Calculated properties

| formula | symmetry | case | theory | remark | result |
|---|---|---|---|---|---|
| HfZrSi2O8 | Pm | - | PBEsol | - | crystal density 3.706 g/cm³; nearest-neighbor distance averaged over all atoms 1.751 Å; length of lattice vector a 4.143 Å; b 5.946 Å; unit-cell edge length c 8.255 Å; conventional unit cell angle β 90.06 ° |
| ordered RuGe0.25Si0.75 | R3 | -1.5% uniaxial deformation along [0001] | PBE | - | energy difference ΔE with respect to the unstrained lattice 3.087 meV per atom; longitudinal stress in uniaxial tension (+) or compression (−) -4.791 GPa |
| aluminium arsenate (AlAsO4) | I-4 | using the AlPO4 cell parameters | PBEsol | - | nearest-neighbor distance averaged over all atoms 1.706 Å; average As-site bond length (4 nearest neighbors) 1.696 Å |
| Mg3SeTe2 | Imm2 | (010)-plane biaxial strain: +1.5% | LAK | - | energy difference ΔE with respect to the unstrained lattice 3.186 meV per atom; average in-plane normal stress (+ tensile, − compressive) 1.077 GPa |
| RuNiAl2 | P4/mmm | (001)-plane biaxial strain: +0.8% | MACE-MPA-0 (machine-learned potential) | - | lowest zone-center optical phonon frequency (negative if imaginary) 147.2 cm^-1 |
| CuBiOTe | P4/nmm | +1% biaxial strain in the (001) plane | PBE | doubtful | electronic DOS in a window of about ±0.2 eV centered on the Fermi energy 0.093 states/eV per atom |
| nickel diarsenide (NiAs2) | Fm-3m | [110] axis strained by +1.5%, remaining dimensions unchanged | LDA | - | electronic DOS in a window of about ±0.2 eV centered on the Fermi energy 0.311 states/eV per atom; average Fermi velocity 5.515 10⁵ m/s |
| ordered GaTe0.25Se0.75 | P-3m1 | P-3m1 chemical order, 0% hetero-pairs | LDA | - | average volume per atom 25 Å³ per atom |
| Al2AsSb | R3m | +1.5% biaxial strain in the (0001) plane | LDA | without LO-TO splitting | highest Γ-point phonon frequency 355 cm^-1 |
| Cu2In3Sn | Amm2 | under 4.5 GPa | r2SCAN | - | first-shell Sn bond distance (max.) 3.204 Å; volumetric change -6.271 % |
| ordered PbS0.5Se0.5 | P4/mmm | +1% uniaxial deformation along [001] | MACE-MPA-0 (machine-learned potential) | without LO-TO splitting | highest Γ-point phonon frequency 85 cm^-1 |
| PbZnSeTe | R3m | - | PET-MAD-S 1.6 (machine-learned potential) | - | c11 4.14 GPa; c12 61.45 GPa; c13 -1.30 GPa; c33 14.09 GPa; c44 -40.46 GPa |